Simulation summary

GGA-PBEsol gives tetragonal Mo2 Nb1 W1 (P4/mmm) a D(E) averaged from about 0.2 eV below to about 0.2 eV above E_F of 0.476 states/eV per atom, an average Fermi velocity of 7.407 10⁵ m/s, a Voigt–Reuss–Hill shear modulus of 119.8 GPa, an E_VRH of 312.8 GPa, an elastic modulus C11 of 420.5 GPa and an elastic modulus C12 of 220.8 GPa.

TASK predicts that Al5P4As (R3m) has a direction-averaged hole mass m_h (harmonic mean) of 0.424 m_0.

PET-OMAD-S (machine-learned potential) predicts that monoclinic Br1 Cl1 H2 Rb4 (P2/m) (at 6 GPa) has a cell volume per atom of 24 Å^3/atom.

TASK gives Ag2GaAlO4 (P-3m1) a theoretical direct band gap of 3.263 eV.